Simulation summary

- PdMnSb [F-43m], on the lattice of NiMnSb: PBEsol average nearest-neighbor distance 2.520 angstrom, mean distance d_avg of the 8 nearest atoms from the Pd site 2.520 angstrom
- GaAlNP [Pmm2], +2% biaxial strain in (001), no Poisson relaxation: PBEsol average nearest-neighbor distance 2.092 angstrom, shortest Ga–neighbor distance in the first coordination shell 2.097 angstrom, d_max from Ga to its first coordination shell 2.295 angstrom
- Ba3TaPb2O9 [P4/mmm], at the lattice parameters of Ba3TaTi2O9: PBE average nearest-neighbor distance 2.158 angstrom, mean distance d_avg of the 6 nearest atoms from the Pb site 2.059 angstrom
- Ag5Pb2O6 [P-31m], sheared by +6.75% between the [0001] and [11-20] axes: r2SCAN average nearest-neighbor distance 2.168 angstrom, shortest O–neighbor distance in the first coordination shell 2.115 angstrom, d_max from O to its first coordination shell 2.323 angstrom
- bismuth ferrite [R3c], +1% biaxial strain in (0001), no Poisson relaxation: PBEsol (remark: not the ground state) average nearest-neighbor distance 2.040 angstrom, shortest Bi–neighbor distance in the first coordination shell 2.365 angstrom, d_max from Bi to its first coordination shell 2.451 angstrom
- HgMg3S3Se [P3m1], at the lattice parameters of HgCd3S3Se: PBE average nearest-neighbor distance 2.586 angstrom, mean distance d_avg of the 4 nearest atoms from the Mg site 2.579 angstrom
- ordered Ta0.5Nb0.5O2 [P-42_1m], sheared by +2.25% between the [001] and [100] axes: PBE average nearest-neighbor distance 2.027 angstrom, shortest Ta–neighbor distance in the first coordination shell 2.025 angstrom, d_max from Ta to its first coordination shell 2.076 angstrom
- ordered Mg0.5Zn0.5O [R3m], +2.4% biaxial strain in (0001), no Poisson relaxation: PBEsol average nearest-neighbor distance 1.998 angstrom, shortest Zn–neighbor distance in the first coordination shell 1.994 angstrom, d_max from Zn to its first coordination shell 2.015 angstrom